Simulation summary

Formula  Symmetry  Case  Functional  Remark  Result
potassium interstitial in amorphous Sc2O3  -  +1 charge state, average over supercells  r2SCAN+rVV10 on r2SCAN geometries  not checked against measurements; a learned potential made the glass; a lower path may be missing  barrier to migrate 10 Å from its lowest site 3.44 eV
Si vacancy with added H near the interface of pseudomorphic Si0.5Ge0.5 on Si(001)  -  3.4 angstroms inside the silicon from interface 1  TASK  one site in one model; the same calculation in HSE06 missed its lab check  transition level above valence band of Si0.5Ge0.5 (0/-1) 0.18 eV
bare Rh(111)  -  ordered monolayer of the alkyne C10H18 (R-C≡CH → RCC* + ½ H2, R = octyl), 4.02 molecules per nm², 1 per cell  BEEF-vdW on rev-vdW-DF2 geometries  not checked against measurements  reaction energy per molecule (from the uncoated surface and the gas, negative if favourable) -1.95 eV; work function of the uncoated surface 5.35 eV
reaction Co(tmeda)Cl2* → Co(tmeda)Cl* + Cl* on Si-terminated CoSi2(111) precovered with 8.1 Cl per nm²  -  1.49 nm² cell, tmeda: tetramethylethylenediamine  rev-vdW-DF2  this method missed its lab check on clean surfaces' barriers; the surface itself rearranges; the barrier may be far too high, as the path may not begin at the reactant's lowest pose; only an estimate, as no saddle converged  activation barrier from the adsorbed reactant 1.95 eV
Si2Cl6 on an unpassivated Si0.5Ge0.5(100) film surface, buckled dimers, primitive (2×2) reconstruction  -  molecularly adsorbed at 0.82 per nm²  HSE06-D3//r2SCAN+rVV10  the same calculation in r2SCAN+rVV10 missed its lab check; one random arrangement of the alloy; at best metastable, as a reacted form is lower in r2SCAN+rVV10  adsorption energy (negative if bound) -1.08 eV
Si(111), with one H on each top Si atom  -  ordered monolayer of the alkene C13H24 (Si-H* + R-CH=CH2 → Si-CH2CH2R*, R = undec-10-enyl), 3.13 molecules per nm², 2 per cell  rev-vdW-DF2  this kind of calculation missed its lab check; such tilts were far too large  mean tilt of the tails from the surface normal 56.5 degrees
m-hafnium dioxide  -  Nb_Hf-H_i complex, lowest-energy structure taken separately for each charge  HSE06  the supercell may bias an open shell's anisotropy; not checked against measurements  change in formation energy at a hydrostatic volume change of -1.5% (charge +1, Fermi level at the valence band top) -32 meV; change in formation energy at a hydrostatic volume change of +1.5% (charge +1, Fermi level at the valence band top) 7 meV; change in formation energy at -2% biaxial strain in the (001) plane (charge +1, Fermi level at the valence band top) -30 meV; change in formation energy at +2% biaxial strain in the (001) plane (charge +1, Fermi level at the valence band top) -27 meV; change in formation energy at -1% strain under uniaxial stress along [100] (charge +1, Fermi level at the valence band top) -23 meV; change in formation energy at +1% strain under uniaxial stress along [100] (charge +1, Fermi level at the valence band top) 16 meV
indium gallium oxide (amorphous, 3 In per 1 Ga)  -  In atom (bonded to 6 O; 3.83 Å from the defect) at an O vacancy (charge +2; the missing O was bonded to 4 In; nearest metals In at 2.1 Å, In at 2.2 Å, In at 2.4 Å, In at 2.6 Å and In at 3.5 Å)  LAK on r2SCAN geometries  such values missed their lab check, which had only other elements; a learned potential made the glass; the structure isn't a minimum in HSE06  quadrupole coupling C_Q of ¹¹⁵In 298 MHz
reaction Ru(CH2CHCHCH2)(PhEt)* + O* → Ru(PhEt)* + CH2CHCHCH2O* on Ru(10-11)  -  PhEt: ethylbenzene  harmonic transition-state theory on RPBE//rev-vdW-DF2  an adsorbate's ring lies on the surface, and has nearly left its metal; the barrier may be far too high, as the path may not begin at the reactant's lowest pose; an earlier saddle may be higher  log10 of the forward rate constant in s⁻¹ (200 °C, per site at unit coverages) -9.9; log10 of the forward rate constant in s⁻¹ (300 °C, per site at unit coverages) -5.7; log10 of the forward rate constant in s⁻¹ (400 °C, per site at unit coverages) -2.8
IrO2  P42/mnm  He trapped at a vacancy of Ir  r2SCAN  not checked against measurements  log10 of the vacancies per host atom needed to trap half of the He (100 °C) -14.3; log10 of the vacancies per host atom needed to trap half of the He (400 °C) -8.0; log10 of the vacancies per host atom needed to trap half of the He (800 °C) -5.1
silicon at the coincidence-lattice interface of molybdenum (110) with the nitrogen-terminated (0001) face of WC-type TaN  -  interfacial solute density of one atom per 1.05 nm², 15:14 surface cells in coincidence at 0.4°, TaN side strained by 1.4% and -0.7%  r2SCAN  not checked against measurements; an idealized interface, with no sites tried inside the TaN; the fracture surfaces are metastable  free-surface segregation energy from a substitutional site in bulk Mo (negative if bound) (solute on the Mo fracture surface) -1.60 eV
a-InGaZnO4  -  Zn atom (bonded to 3 O and 1 H; to 4 O without the defect; 1.65 Å from the defect) at an O vacancy holding one H (charge -1; as H on metal; the missing O was bonded to 2 In and 2 Zn; nearest metals Zn at 1.8 Å, Zn at 2.0 Å, In at 2.1 Å, In at 2.6 Å and Zn at 3.8 Å)  LAK on r2SCAN geometries  such values missed their lab check; a learned potential made the glass; it may ionize in a larger cell; metals trap two of the electrons, and in HSE06 such forms are almost never as stable as charge +1; the sign means little, as η is near 1  quadrupole coupling C_Q of ⁶⁷Zn 20.8 MHz
indium zinc oxide (amorphous, 2 In per 1 Zn)  -  Zn atom (bonded to 4 O; 3.08 Å from the defect) at interstitial H (charge -1; as H on metal; nearest metals In at 1.8 Å, In at 2.0 Å, Zn at 2.9 Å, Zn at 3.1 Å and In at 3.4 Å)  r2SCAN  such values missed their lab check; a learned potential made the glass; usually not the lowest form at this charge  quadrupole coupling C_Q of ⁶⁷Zn 17.9 MHz; field-gradient asymmetry η 0.72
AlN(10-10), with one OH on each top Al and one H on each top N  -  band of the Al-O stretch of OH bonded to Al and Hf (one mode per cell) at the reacting site after the step O-H* + Hf(NMe2)4 → O-Hf(NMe2)3* + HNMe2, 0.9 nm² cell  r2SCAN+rVV10  the product may have lower forms  mean length of the stretching bonds 1.756 Å
gas-phase dissociative electron attachment e⁻ + Pt(OH)(hfac) → Pt(hfac) + OH⁻  -  hfac: hexafluoroacetylacetonato  r2SCAN-D4//ωB97X-D3(BJ)  not checked against measurements  thermochemical threshold energy at 0 K 2.05 eV
amorphous In-Ga-Zn oxide (In:Ga:Zn = 4:1:1)  -  In atom (bonded to 6 O; 3.11 Å from the defect) at interstitial H (charge -1; as a hydroxyl; nearest metals Zn at 2.4 Å, In at 2.5 Å, Zn at 2.7 Å, In at 2.8 Å and In at 3.0 Å)  r2SCAN  not checked against measurements; a learned potential made the glass; it may ionize in a larger cell; metals trap two of the electrons, and in HSE06 such forms are almost never as stable as charge +1; without the cell's charged background, about 0.2 eV higher per unit of positive charge; with the core hole its sign may differ  initial-state In 1s binding-energy shift (relative to its element's mean in the defect-free film) 0.04 eV; initial-state In 1s binding-energy shift (relative to the same atom without the defect) -0.31 eV
an extra Cl atom in amorphous Ta75Si25  -  in one cell, at the highest saddle of the easiest endless path, with nearby atoms Ta 2.31, Si 2.52, Ta 2.54, Ta 2.68, Ta 2.71 Å away, without zero-point energy  r2SCAN  not checked against measurements; for H in metallic glasses such barriers are mostly above the measured ones; a learned potential made the glass  activation energy of permeation (per atom, from Cl2 gas) 3.37 eV
an N vacancy near the interface of Si3N4 on Si(001)  -  2.1 Å into the amorphous Si3N4 from interface 1, at a site bonded to 3 Si, Fermi level at the VBM of Si, against N2 molecules  HISS  one site in one model; a lower state of another sort isn't counted; not checked against measurements  formation energy (charge +1) 3.48 eV
dissociation step *Ir(CH2CHCH2)(CO) → *Ir(CH2CHCH2) + *CO on the (100) facet of Ir  -  -  rev-vdW-DF2  this method missed its lab check  activation barrier from the adsorbed reactant 0.31 eV
antipolar orthorhombic (Pbca) ZrO2 with Y on 6.25% of the cation sites and Cl on 3.12% of the anion sites  -  stress-free, one quasi-random Zr30Y2O62Cl2 cell  r2SCAN+rVV10  -  effective coordination number of Cl 3.2; mean bond length of Cl 2.524 Å
H_O in an amorphous-HfO2 stack with TiN(001) electrodes on both sides  -  in a-HfO2, 8.3 Å from the outermost atomic plane of the electrode at interface 1, coordinated by 3 Hf, 8.6×10¹³ cm⁻²  r2SCAN  one site in one model; includes a wider rearrangement of the stack; not checked against measurements  formation energy at the electrode's Fermi level (against H2 molecules and O2 molecules) 5.40 eV
MFM capacitor at 0 V (ferroelectric: Pca21 Hf0.5Zr0.5O2 (001), both electrodes: Si-terminated CoSi2 (001))  -  8 cation planes thick, ordered alloy, fluorite-type CoSi2 strained to fit the film, abrupt single-domain model, polarization counted from cubic fluorite, with 1/2 O added for each outermost cation at its top interface, polarized away from the top interface, planes counted from the interface that the polarization points away from  r2SCAN+rVV10  not checked against measurements; the electrode is strained by up to 5.1%  out-of-plane polar cation-anion offset in cation plane 1 0.17 Å; out-of-plane polar cation-anion offset in cation plane 2 0.23 Å; out-of-plane polar cation-anion offset in cation plane 3 0.25 Å; out-of-plane polar cation-anion offset in cation plane 4 0.25 Å; out-of-plane polar cation-anion offset in cation plane 5 0.25 Å; out-of-plane polar cation-anion offset in cation plane 6 0.26 Å
wurtzite ZnO(10-10) bearing 11.9 F per nm² after fluorination  -  Cl atom (in Cl4Ta; bonded to Ta; one of 2 alike) of reacted TaCl5 (split into Cl4Ta (on F, O and Zn) and Cl (on Zn)), surface coverage 0.75 nm⁻²  HSE06 ΔSCF on r2SCAN+rVV10 geometries  its lab check passed, but had no case like this; the surface is metastable, as it has a lower form; other products may be lower  core-level Cl 2p3/2 binding energy (from the vacuum level of the adsorbate-free surface, calibrated to one measured line) 205.97 eV
H stripping from AlH3(N(CH3)3)* to AlH2(N(CH3)3)* + H* on Mo(110) precovered with 8.0 Cl per nm²  -  in-plane cell area 1.12 nm²  harmonic transition-state theory on rev-vdW-DF2  this method missed its lab check on clean surfaces' barriers; the layer rearranges into a higher form than its reference, and a lower one may exist; it may split as it lands; the barrier may be too high, as the path starts above the reactants' lowest state; the saddle has no imaginary mode on a rigid slab; may be too fast, as any rise to the separated fragments isn't counted  log10 of the forward rate constant in s⁻¹ (200 °C) 8.6; log10 of the forward rate constant in s⁻¹ (300 °C) 9.3; log10 of the forward rate constant in s⁻¹ (400 °C) 9.8